Formula, Space group, Functional, Computed direct gap Eg^dir [eV]
GaSnSbO6, P42nm, HSE06, 3.03